Simulation summary

Compound	System	Functional	Remark	net Cu atom uptake per ALD cycle at 100 °C [atoms/nm²]	net Cu atom uptake per ALD cycle at 200 °C [atoms/nm²]	net Cu atom uptake per ALD cycle at 300 °C [atoms/nm²]	net Cu atom uptake per ALD cycle at 400 °C [atoms/nm²]
thermal Cu ALD on Cu(111) with Cu(hfac)2 as the precursor and N2H4 as the co-reactant	doses: 10 Pa for 2 s then 100 Pa for 10 s, with 5 s purges, hfac: hexafluoroacetylacetonate	a mean-field microkinetic model on RPBE//rev-vdW-DF2 (worse than guessing on published processes)	this model missed its lab check; the precursor already loosens a ligand as it lands; the model has no sink for the precursor's carbon, so any that stays limits growth; no growth of Cu; that may be false, as this functional puts deposition too far uphill	0.00	0.00	0.00	0.00